compound & functional & formation energy with the atom's chemical potential taken in crystalline Si [eV] \\
\hline
Ge migration along the O-Si⁴⁺-O path at the Si(110)/SiO$_2$ interface (model D, around site 8, Si-O-Si angles 127° and 136°) & HSE06 (VASP, on a learned potential's structure, mesh: 2) & 4.42 \\
Mg hopping along O-Sn(for Si⁴⁺)-O at a Si(110)/SiO2 interface, model A (around 20: Si-O-Si 139° and 135°) & HSE06 (VASP, on relaxed structures, arrangements: 3) & -5.71 \\